Simulation summary

Within v2-sregTM, ZrTiO$_4$ in C2/m ([001] axis strained uniaxially by +1.5%) (remark: doubtful) is found to have an effective mass of electrons of 3.54 mₑ.
Within GLLB-SC, K2NiF4-type rubidium tetrafluorozincate is found to have an effective mass of electrons of 0.64 mₑ.
Ti2RuNiBi2 in I-42d was studied in HSE06, where its effective mass of electrons equals 0.74 mₑ.
Within HSE06, Sr$_4$Ba$_2$N$_3$H$_3$ in C2/m (ε$_{biax}$ = +1% in the (010) plane) is found to have an effective mass of electrons of 0.59 mₑ.
Pb$_4$MgS$_3$Se$_2$ in R3m was studied in r2SCAN, where its effective mass of electrons equals 0.92 mₑ.
Pb$_4$Cd$_3$S$_3$Se$_4$ in R3m was studied in PBEsol, where its effective mass of electrons equals 0.20 mₑ.
CdLaCsS$_3$ in Cmcm was studied in r2SCAN, where its effective mass of electrons equals 0.35 mₑ.
Ga$_2$HfF$_8$ in C2/m was studied in HSE06 (remark: doubtful), where its effective mass of electrons equals 1.00 mₑ.
Within r2SCAN, Cd$_3$Mg$_2$S$_3$Te$_2$ in R3m is found to have an effective mass of electrons of 0.19 mₑ.
Sr2Pd2TeSeO12 in C2 was studied in HSE03, where its effective mass of electrons equals 2.39 mₑ.
CdPb$_3$S$_2$Se$_2$ in R3m (ε$_{biax}$ = -1.5% in the (11$\bar{2}$0) plane) was studied in r2SCAN (remark: doubtful), where its effective mass of electrons equals 0.18 mₑ.
Within HSE12, Ca2CrO3I in P4/nmm (on the lattice of Ca2CrO3Br) is found to have an effective mass of electrons of 1.49 mₑ.
In the lab, unstrained ZnS (phase not stated) shows an electron mass of 0.28 m_e (300 K). Within r2SCAN, zinc sulphide (ZnS) in P3m1 (under biaxial strain of +2% in the (10$\bar{1}$0) plane, other dimensions fixed) is found to have an effective mass of electrons of 0.19 mₑ.
Within HSE06, GaHgN$_3$O$_6$ in R3 is found to have an effective mass of electrons of 0.46 mₑ.
Within rVV10, C$_2$H$_{12}$B$_2$N$_2$ in P2$_1$/c (remark: doubtful) is found to have an effective mass of electrons of 1.36 mₑ.
Al$_3$Ga$_5$Se$_7$S in P3m1 was studied in HSE06+D3 (remark: doubtful), where its effective mass of electrons equals 0.27 mₑ.
CdSn$_2$O$_2$I$_2$ in C2/m was studied in r2SCAN+rVV10, where its effective mass of electrons equals 0.36 mₑ.
Ruddlesden-Popper Sr2SnO4 in I4/mmm (at 3 GPa) was studied in WC, where its effective mass of electrons equals 0.35 mₑ.
Within LAK, NaCuBi2O2Se2 in P-4m2 is found to have an effective mass of electrons of 0.28 mₑ.
Experiment gives Nb2O5 (phase not stated) at ambient pressure an electron mass of 3 m_e (density-of-states). Within rev-vdW-DF2, niobium(V) oxide (Nb$_2$O$_5$) in P$\bar{1}$ (external pressure of 16 GPa) is found to have an effective mass of electrons of 1.26 mₑ.
Within MVS, VMgPO$_6$ in Cm (remark: doubtful) is found to have an effective mass of electrons of 2.55 mₑ.
AlScY$_2$N$_4$ in C2/m was studied in r2SCAN, where its effective mass of electrons equals 0.29 mₑ.
C$_{14}$H$_{18}$Br$_2$N$_2$Pd in P$\bar{1}$ was studied in HSE06+D3(BJ) (remark: doubtful), where its effective mass of electrons equals 5.40 mₑ.
Pb2SSe in R3m was studied in rVV10 (remark: doubtful), where its effective mass of electrons equals 0.30 mₑ.